DFT-PBE gives strontium zirconate in I4/mcm, No. 140 (keeping the SrTiO3 lattice) a mean nearest-neighbour distance of 2.091 angstrom and a ⟨dNN⟩ (Zr site, 6-fold coordination) of 2.014 angstrom.